DFT results

Task: estimate the DFT (r2SCAN) result for cubic Zr6PtBi (Pm-3).
Answer: plasma frequency 2.44 eV, rms Fermi velocity 3.11 ×10⁵ m/s and resistivity times mean free path 28.2 ×10⁻¹⁶ Ω m²

Task: estimate the DFT (r2SCAN) result for tetragonal SrPd2B2C (I4/mmm).
Answer: plasma frequency 3.78 eV, rms Fermi velocity 5.36 ×10⁵ m/s, resistivity times mean free path 21.2 ×10⁻¹⁶ Ω m², lowest plasma frequency 3.66 eV, highest plasma frequency 3.83 eV and resistivity times mean free path along best axis 19.2 ×10⁻¹⁶ Ω m²

Q: What does DFT (r2SCAN) give for Mg2Pd3Zn3 (Pmmm)?
A: The plasma frequency is 7.15 eV, the rms Fermi velocity is 9.48 ×10⁵ m/s, the resistivity times mean free path is 9.63 ×10⁻¹⁶ Ω m², the lowest plasma frequency is 6.53 eV, the highest plasma frequency is 7.75 eV and the resistivity times mean free path along best axis is 8.74 ×10⁻¹⁶ Ω m².

Q: What does DFT (r2SCAN) give for rhombohedral CaMg2Ag4Zn (R-3m)?
A: The plasma frequency is 6.31 eV, the rms Fermi velocity is 9.44 ×10⁵ m/s, the resistivity times mean free path is 12.2 ×10⁻¹⁶ Ω m², the lowest plasma frequency is 5.77 eV, the highest plasma frequency is 6.57 eV and the resistivity times mean free path along best axis is 11.4 ×10⁻¹⁶ Ω m².

Task: estimate the DFT (r2SCAN) result for tetragonal Y5GaSe4 (I4/m).
Answer: plasma frequency 3.80 eV, rms Fermi velocity 6.65 ×10⁵ m/s, resistivity times mean free path 23.0 ×10⁻¹⁶ Ω m², lowest plasma frequency 3.59 eV, highest plasma frequency 4.18 eV and resistivity times mean free path along best axis 19.2 ×10⁻¹⁶ Ω m²

Task: estimate the DFT (r2SCAN) result for trigonal Sc2Cu6Zn (P-3m1).
Answer: plasma frequency 4.71 eV, rms Fermi velocity 5.03 ×10⁵ m/s, resistivity times mean free path 12.2 ×10⁻¹⁶ Ω m², lowest plasma frequency 4.61 eV, highest plasma frequency 4.75 eV and resistivity times mean free path along best axis 11.9 ×10⁻¹⁶ Ω m²

Task: estimate the r2SCAN+U result for Na5V3F12 (P-62m).
Answer: plasma frequency 0.63 eV, rms Fermi velocity 0.80 ×10⁵ m/s, resistivity times mean free path 101 ×10⁻¹⁶ Ω m², lowest plasma frequency 0.01 eV, highest plasma frequency 1.10 eV and resistivity times mean free path along best axis 33.6 ×10⁻¹⁶ Ω m²

Q: What does DFT (r2SCAN) give for orthorhombic YRhAl (Pnma)?
A: The plasma frequency is 3.62 eV, the rms Fermi velocity is 4.03 ×10⁵ m/s, the resistivity times mean free path is 16.3 ×10⁻¹⁶ Ω m², the lowest plasma frequency is 2.05 eV, the highest plasma frequency is 4.65 eV and the resistivity times mean free path along best axis is 10.3 ×10⁻¹⁶ Ω m².

Task: estimate the DFT (r2SCAN) result for tetragonal La2NiAu3Ga4 (P-4m2).
Answer: plasma frequency 4.13 eV, rms Fermi velocity 4.83 ×10⁵ m/s, resistivity times mean free path 14.6 ×10⁻¹⁶ Ω m², lowest plasma frequency 2.45 eV, highest plasma frequency 4.75 eV and resistivity times mean free path along best axis 11.1 ×10⁻¹⁶ Ω m²

Q: What does DFT (r2SCAN) give for hexagonal SrPd6Ga4 (P-6m2)?
A: The plasma frequency is 3.90 eV, the rms Fermi velocity is 5.13 ×10⁵ m/s, the resistivity times mean free path is 18.5 ×10⁻¹⁶ Ω m², the lowest plasma frequency is 3.88 eV, the highest plasma frequency is 3.91 eV and the resistivity times mean free path along best axis is 17.6 ×10⁻¹⁶ Ω m².

Task: estimate the r2SCAN+U result for Ag2NiF5 (Pbam).
Answer: plasma frequency 0.83 eV, rms Fermi velocity 1.46 ×10⁵ m/s, resistivity times mean free path 113 ×10⁻¹⁶ Ω m², lowest plasma frequency 0.41 eV, highest plasma frequency 1.10 eV and resistivity times mean free path along best axis 67.2 ×10⁻¹⁶ Ω m²

Task: estimate the DFT (r2SCAN) result for tetragonal LaY2SnN (P4/mmm).
Answer: plasma frequency 4.11 eV, rms Fermi velocity 4.84 ×10⁵ m/s, resistivity times mean free path 14.4 ×10⁻¹⁶ Ω m², lowest plasma frequency 4.00 eV, highest plasma frequency 4.16 eV and resistivity times mean free path along best axis 13.8 ×10⁻¹⁶ Ω m²